With HSE06@PBE, we obtain for Pb<sub>2</sub>HfZrO<sub>6</sub> [P4mm, No. 99] (+2% biaxial strain in the (100) plane) a theoretical E<sub>gap</sub> of 3.28 eV.

With LDA, we obtain for La<sub>2</sub>ScTa [Pmm2, No. 25] (on the lattice of La2ScV) an average nearest-neighbor distance ⟨d<sub>NN</sub>⟩ of 3.087 Å and a mean distance between the tantalum site and the 12 closest atoms of 3.242 Å.

Calculations on Si3Ge2C3 [Cmm2] (+1.5% biaxial strain in the (001) plane) with PBE yield a distance from C to its farthest first-shell neighbor of 2.090 Å and a lattice strain Δd/d<sub>0</sub> of the (001) planes of -1.093 %.

With r²SCAN, we obtain for Ti<sub>3</sub>C<sub>2</sub>Al MAX phase an atomic volume of 12.7 Å³/atom.